r²SCAN run on amorphous In-Ga-Zn-O (In:Ga:Zn = 10:1:1), In atom (neighbours O at 2.07, 2.10, 2.25, 2.25, 2.26 and 2.39 Å; nearest metal Zn at 3.14 Å), pristine, quenched model 7 (remark: not checked against measurements; a learned potential made the glass) finished: initial-state In 1s binding-energy shift (relative to its element's mean in the defect-free film) = 0.12 eV
TASK run on Fe on Ga's site with added H near the interface of SiO2 on the polar faces of GaN, depth 3.2 Å in the GaN, Ga-polar (0001) face against SiO2, interface 1 (remark: one site in one model; shallow levels aren't counted; its depth differs with its charge) finished: stable charge with the Fermi level at the VBM of GaN = 1 e, stable charge with the Fermi level at the CBM of GaN = -1 e
r2SCAN+rVV10 run on ZB AlN containing 12.5% beryllium and 12.5% tin (cation basis), σ = 0, single SQS configuration, Al36Be6Sn6N48 finished: volume per cation site = 21.17 Å³
LDA on r2SCAN+rVV10 geometries run on freestanding (110)-oriented rutile TiO2 (P42/mnm) film 6 cation layers thick, 2 × 1 lateral supercell, no passivation, In_Ti ×2 and V_O ×1 per 38 Å² cell, dopants in the mid-slab layers (remark: not checked against measurements) finished: solution energy (taking up bixbyite In2O3 and giving off rutile TiO2) = 1.328 eV per In, magnitude of the change on doping in the vacuum-level step = 0.22 eV